| Formula | Space group | Theory | Formation energy [eV per atom] |
|---|---|---|---|
| NaLaOsH6 | F-43m | r2SCAN | -0.6 |